Computed values

W₂Mo₃S₉Se, neutral S monovacancy (site 6 of 9) in a sheet, cell size N_atoms = 30 by HISS (remark: doubtful) => ionization potential 6.21 eV
ZrTeS4, Se substituting for S (next to 2 Te and 1 Zr) in a sheet, 1 in 48 by PBEsol => ionization potential 6.03 eV
RbGeF₂Cl (P2₁/m), (010) surface, 9.0 Å thin film by vdW-DF-C09 => ionization potential 5.75 eV
SrRh2O6 (P-31m), (11-20) surface, 5.2 Å film by r2SCAN => ionization potential 5.67 eV
LiLuF4 (I41/a), (001) surface, 10.5 Å film by WC => ionization potential 8.56 eV
LuInO₃ (Pnma), (100) surface, 11.4 Å thin film by r2SCAN+D4 => ionization potential 6.05 eV
Zr₃Se₄Te₂, S substitutional on Te in a sheet, with 25% sulfur by LDA => ionization potential 5.39 eV
BaZnSe2 (P42/m), (101) surface, 8.5 Å film by HSE03+SOC => ionization potential 5.83 eV
SrGeV₂O₈ (C2/m), (100) surface, 12.6 Å thin film by TPSS => ionization potential 6.39 eV
Mg₂Zn₂S₃Te (Cm), (010) surface, 10.0 Å thin film by r2SCAN-L => ionization potential 5.89 eV
Fr₂PtH₂ (I4/mmm), (100) surface, 8.8 Å thin film by MS-PBEl => ionization potential 1.75 eV
Ni2Se3S, sheet by WC => ionization potential 5.16 eV
HgZn3SSe3 (Cm), (010) surface, 4.0 Å film by LDA => ionization potential 5.98 eV
AuGaSe2 (P42/m), (101) surface, 8.8 Å film by PBEsol => ionization potential 5.86 eV
ZnAl₄As₄Se (R3m), (11-20) surface, 8.0 Å thin film by PBEsol => ionization potential 5.42 eV
Ruddlesden-Popper Sr2TiO4 (I4/mmm), (100) surface, 5.8 Å film by r2SCAN => ionization potential 3.97 eV
NbSe₂Cl₂ (P-1), sheet, thickness 1 layer by BEEF-vdW => ionization potential 5.57 eV
LaNiBi (F-43m), (110) surface, 4.7 Å thin film by rMS-RPBEl => ionization potential 3.08 eV
Ag3PTe4 (Pmn21), (110) surface, 11.3 Å film by HSE06 => ionization potential 5.45 eV
PbSnO₃ (R-3), (11-20) surface, 10.9 Å thin film by HSE12s+SOC => ionization potential 7.06 eV
MgZnO₂ (P4/nmm), (100) surface, 6.0 Å thin film by HISS => ionization potential 6.15 eV
In₄Se₃S, neutral Se monovacancy (site 3 of 6) in a sheet, cell size N_atoms = 32 by r2SCAN+rVV10 (remark: doubtful) => ionization potential 5.76 eV
Y₂ScN₃ (Immm), (010) surface, 9.5 Å thin film by r2SCAN => ionization potential 3.32 eV
MgGa₂GeN₄ (I-42m), (100) surface, 9.2 Å thin film by r2SCAN+SOC => ionization potential 6.09 eV